{"compound": "Al2Nb", "space_group": "P6422", "method": "optB86b-vdW", "electronic density of states near the Fermi level (within about 0.2 eV) [states/eV per atom]": 0.808}
{"compound": "CdI2-type hafnium(IV) telluride", "system": "[11-20]–[0001] shear strain: +2.4%", "method": "HSE06+D3(BJ)", "electronic density of states near the Fermi level (within about 0.2 eV) [states/eV per atom]": 0.085}
{"compound": "Ru7Rh", "space_group": "Fm-3m", "method": "MS0", "electronic density of states near the Fermi level (within about 0.2 eV) [states/eV per atom]": 0.899}
{"compound": "Nb2PtLi3", "space_group": "Pmm2", "method": "DFT-HSE06", "electronic density of states near the Fermi level (within about 0.2 eV) [states/eV per atom]": 0.386}
{"compound": "BiVO3", "space_group": "Pm-3m", "system": "at the lattice parameters of AlBiO3", "method": "DFT-PBEsol", "electronic density of states near the Fermi level (within about 0.2 eV) [states/eV per atom]": 0.488, "maximum atom-resolved spin moment [μB]": 0.055}
{"compound": "Bi2AuAgSr2", "space_group": "P-4m2", "system": "+1% uniaxial strain parallel to [100]", "method": "DFT (LDA)", "electronic density of states near the Fermi level (within about 0.2 eV) [states/eV per atom]": 0.108}
{"compound": "CV2", "space_group": "P-3m1", "method": "DFT-HSE06", "electronic density of states near the Fermi level (within about 0.2 eV) [states/eV per atom]": 0.324, "average v_F [10⁵ m/s]": 2.788}
{"compound": "Mg2SrBaSi2", "space_group": "P4mm", "system": "uniaxial strain ∥ [100]: -3.6%, transverse dimensions constant", "method": "BEEF-vdW", "electronic density of states near the Fermi level (within about 0.2 eV) [states/eV per atom]": 0.087, "strain-induced change in total energy [meV atom⁻¹]": 9.965, "uniaxial normal stress (compression negative) [GPa]": -3.331}